Calculated properties

With ωB97M(2)//PBE0-D3(BJ), we obtain for the gas-phase reaction Si(NEtMe)4 → Si(NEtMe)3 + NEtMe (remark: not checked against measurements) an enthalpy of bond dissociation at 298 K of 420.4 kJ/mol.